DFT results

HSEsol run on NbPtAg3Pd (space group C2/m) (remark: doubtful: it includes the strain energy of another functional's geometry) finished: energy per atom referenced to the Pm atomic arrangement = 12.37 meV per atom
PBEsol run on RhFe (space group I41/amd) finished: net magnetization = 1.28 Bohr magnetons per atom; vs experimental value: RhFe (CsCl-type, Pm-3m): saturation moment per atom = 1.85 μB (polycrystal, 52.0 at.% Rh; high-temperature ferromagnetic phase, extrapolated to 0 K, magnetization)
optB88-vdW run on RbTaCl6 (space group Cmme), under an applied pressure of 2.5 GPa finished: calculated smallest direct gap = 1.224 eV
PBEsol run on CaSn2Se3 (space group Immm) finished: E_form = -0.95 eV atom⁻¹
PBEsol run on PbCd3Se2S2 (space group P1), ordered, space group P1, 68% unlike pairs finished: average electron effective mass = 0.46 m_e
PET-OMat-S (machine-learned potential) run on V5Mo4 (space group P-3m1) finished: elastic stiffness c44 = 66.68 GPa, Poisson's ratio (Voigt–Reuss–Hill average) = 0.404, isotropic aggregate VP = 5.726 km s⁻¹, transverse elastic wave velocity in the polycrystal = 2.294 km s⁻¹, Debye temperature derived from elastic moduli = 318.0 K
rVV10 run on AsOF (space group Cc), under an applied pressure of 8 GPa finished: volume = 12.9 Å³/atom
LAK run on Co4As4Te3Se (space group R3) (remark: doubtful: it includes the strain energy of another functional's geometry) finished: E_form = -0.03 eV atom⁻¹